Computed values

| Crystal | Space group | System | Functional | Result | lab value |
|---|---|---|---|---|---|
| Sr2EuSbO6 | P21/c, No. 14 | - | hybrid DFT (HSE06) | calculated electronic band gap 3.64 eV | - |
| FeIn(BO3)2 | R-3, No. 148 | (01-12) slab | r2SCAN+U | specific surface energy 1.06 J/m2 | - |
| rhombohedral Bi2Te3 | R-3m | - | optB86b-vdW | ΔE_f -0.22 eV per atom | formation enthalpy = -77.4 kJ/mol (298 K) |
| Sc3MgAg4 | Im-3m, No. 229 | - | r2SCAN, with independent particles | imaginary refractive index k of the film at 193 nm 2.19; real part of the film's complex refractive index at 193 nm 1.46; thickness giving an optical density (OD) of 3 at a wavelength of 193 nm 50 nm | - |
| LaRhGe2 | Cmcm, No. 63 | (111) slab | DFT (r2SCAN) | vacuum work function 4.02 eV | - |
| CdGeO3 ilmenite | R-3 | - | Boltzmann equation in r2SCAN | wave-like tunneling fraction of the lattice thermal conductivity at 300 K from the Boltzmann transport equation with r2SCAN 3.00 %; κ_L,max/κ_L,min at 300 K (r2SCAN, BTE) 1.31; worst-direction phonon thermal conductivity k_ph at 300 K (Boltzmann transport, r2SCAN) 7.36 W/m-K; mean phonon Γ/ω at 300 K (r2SCAN BTE) 1.80 %; r2SCAN BTE lattice thermal conductivity at 300 K, averaged over x, y and z 8.87 W/m-K; mean phonon thermal conductivity κ_ph at 300 K and 20 nm grain size calculated with the r2SCAN functional 3.3 W/m-K | - |
| Ho3TlN | Pm-3m | (210) surface | DFT (r2SCAN) | vacuum work function 3.36 eV | - |
| LiCdBO3 | P-1, No. 2 | - | DFT (r2SCAN) | calculated electronic band gap 3.10 eV | - |
| Fe3Al2Ge | P-3m1, No. 164 | - | DFT (r2SCAN) | ΔE_f -0.06 eV per atom | - |
| ScNi4P3 | P4/mmm, No. 123 | (102) slab, spin-paired calculation | DFT (r2SCAN) | specific surface energy 1.15 J/m2 | - |
| MgGeP2 | I-42d, No. 122 | - | hybrid DFT (HSE06) | atomic volume 22.0 Å³/atom | - |
| K2MnBr5 | Cmcm | - | hybrid DFT (HSE06) | calculated electronic band gap 1.57 eV | - |